{"compound": "Zr3O", "space_group": "P6322", "system": "H substituting for O, 1 in 6", "method": "HSE", "density of electronic states g(E) within roughly 0.4 eV on either side of the Fermi level [states/eV per atom]": 0.500}
{"compound": "orthorhombic Ni₅YB₂", "space_group": "#71", "method": "HSE12s", "density of electronic states g(E) within roughly 0.4 eV on either side of the Fermi level [states/eV per atom]": 0.350}